Formula  Case  Theory  Remark  Result
the reaction CHCHC* → C2H2* + C* on Si-terminated C54-TiSi2(111)  -  harmonic transition-state theory on rev-vdW-DF2  this method missed its lab check on barriers; the saddle has no imaginary mode on a rigid slab  base-10 logarithm of the forward reaction rate constant in s⁻¹ at 200 °C 0.8; base-10 logarithm of the forward reaction rate constant in s⁻¹ at 300 °C 3.0; base-10 logarithm of the forward reaction rate constant in s⁻¹ at 400 °C 4.5
reaction Rh(acac)(cod)* → Rh(cod)* + acac* on Rh(111) precovered with 3.8 NH per nm²  1.57 nm² cell, acac: acetylacetonate, cod: 1,5-cyclooctadiene  harmonic transition-state theory on RPBE//rev-vdW-DF2  DFT didn't follow the whole path; may be too fast, as any rise to the separated fragments isn't counted; the reactant is unbound in this method, so this means little  base-10 logarithm of the forward reaction rate constant in s⁻¹ at 200 °C 9.8; base-10 logarithm of the forward reaction rate constant in s⁻¹ at 300 °C 10.5; base-10 logarithm of the forward reaction rate constant in s⁻¹ at 400 °C 10.9
reaction CH3NH* → CH3* + NH* on Si-terminated PtSi(011) (axes b < a < c)  -  harmonic transition-state theory on rev-vdW-DF2  this method missed its lab check on barriers  base-10 logarithm of the forward reaction rate constant in s⁻¹ at 200 °C -15.2; base-10 logarithm of the forward reaction rate constant in s⁻¹ at 300 °C -10.3; base-10 logarithm of the forward reaction rate constant in s⁻¹ at 400 °C -6.9
the reaction [CH3][N]1[Si]2[N]([CH3])[C]12[CH3]* → cyclo[C(CH3)(NCH3)N(CH3)Si]* on Ir(111)  -  harmonic transition-state theory on optB88-vdW//rev-vdW-DF2  the same calculation in rev-vdW-DF2 missed its lab check on barriers; only an estimate, as no saddle converged; further bonds break past the saddle  base-10 logarithm of the forward reaction rate constant in s⁻¹ at 200 °C -1.8; base-10 logarithm of the forward reaction rate constant in s⁻¹ at 300 °C 0.4; base-10 logarithm of the forward reaction rate constant in s⁻¹ at 400 °C 1.9; log10 of the reverse rate coefficient in s⁻¹ at 300 °C 9.1